Computed values

## MoSi$_{2}$(10$\bar{1}$1) surface reaction PF$_{3}$* → PF$_{2}$* + F* (hexagonal crystal structure, Si-terminated slab)
harmonic transition-state theory on rev-vdW-DF2 results
remark: this method missed its lab check on barriers; the surface itself rearranges
log10 k$_{b}$ (s⁻¹ per site, unit coverages) at 300 °C: 1.9